DFT results

formula & space group & method & result \\
\hline
ZnNi$_{11}$ & No. 12 & r2SCAN meta-GGA & magnetic moment per atom 0.60 Bohr magnetons per atom \\
Bi$_{4}$PdRh & No. 123 & r2SCAN meta-GGA & mass density 11.62 g/cc; energy relative to the most stable decomposition products 75 meV per atom; cohesive energy 3.25 eV atom⁻¹; density of states at the Fermi level 0.26 per eV per atom \\
Mn$_{2}$LaP$_{2}$ & No. 139 & r2SCAN meta-GGA & largest site-resolved magnetic moment 3.48 Bohr magnetons; net magnetization 0.00 T; absolute value of the spin polarization at E$_{F}$ 0.0 %; energy gain of the FM state over the most stable alternative spin configuration -202 meV per magnetic atom \\
BaMnSb2 & P4/nmm & r2SCAN meta-GGA & magnetic moment per atom 0.00 Bohr magnetons per atom \\